| Compound | Space group | Case | Functional | Result |
|---|---|---|---|---|
| NiIrGe₂ | #14 | - | PBEsol | V/N 14.3 Å³/atom |
| Ti2W5 | Fmmm | -0.75% biaxial strain in the (001) plane | EAM (force field) | E_strained − E_unstrained 2.689 meV per atom; average of the two in-plane principal stresses (tension taken as positive) -3.560 GPa |
| In₃AlSb₄ | #7 | - | PBEsol | V/N 33.2 Å³/atom |
| HfPt₃Se₆Te₂ | #156 | - | HSE06+D3(BJ) | theoretical bandgap 0.00 eV |
| Y₂NiAl₄Ge₂ | #139 | - | SevenNet-0 (machine-learned potential) | lowest zone-centre optic mode frequency (negative when imaginary) 54.47 cm-1 |
| KPrS₂ | #166 | -1.6% isotropic strain within the (0001) plane | r2SCAN | net spin moment 0.50 Bohr magnetons per atom |
| CsRb2CdF5 | Immm | -2.25% biaxial strain in the (100) plane | PET-OMat-S+D3(BJ) (machine-learned potential) | E_strained − E_unstrained 5.014 meV per atom; average of the two in-plane principal stresses (tension taken as positive) -1.752 GPa |
| bismuth phosphide | #12 | at a pressure of 0.5 GPa | HSE12s | theoretical bandgap 0.00 eV |